Simulation summary

formula & system & method & remark & result \\
\hline
4H-SiC & (N$_\text{C}$–N$_\text{C}$) defect complex, 4H structure, net charge 0, Cs-symmetric geometry & PBEsol at r²SCAN's lattice & - & mean distance from N to 3 Si neighbours (for the defect's N with the longer distance to its nearest Si) 1.855 Å; mean distance from N to 3 Si neighbours (for the defect's N with the shorter distance to its nearest Si) 1.825 Å \\
amorphous Al2O3 with 7.2 OH per nm² & reaction O-H* + Hf(NMe2)4 → O-Hf(NMe2)3* + HNMe2 (Hf(NMe2)4 = tetrakis(dimethylamido)hafnium) at a full inhibitor layer of bis(dimethylamino)dimethylsilane (bound by SiMe2(NMe2)2 + H* → SiC4H12N* + C2H7N; 1.8 per nm²), less one molecule per cell,, 1.11 nm² cell, gas at 10 Pa & transition-state theory on ωB97M-V//r²SCAN+rVV10 & not checked against measurements; one patch of a glass that a learned potential made; the slab has a lower form; with estimated vibrations & log10 of the reaction probability per collision (250 °C) 0.0 \\